The (11-20) surface of Cr4ZnC2P (P-6m2) (4.3 Å film) was studied in LDA (remark: doubtful: it includes the strain energy of another functional's geometry), where its surface energy σ equals 2.68 J/m^2.
Within PBEsol, cubic Ir8Al7Co (Fd-3m) (far pair) is found to have a DOS near E_F (about ±0.4 eV) of 0.410 states/eV per atom, a spin polarization P close to the Fermi level of -31.82 %, a total spin magnetic moment of the cell of 4.809 μ_B and a maximum site-projected spin moment of 1.657 μ_B.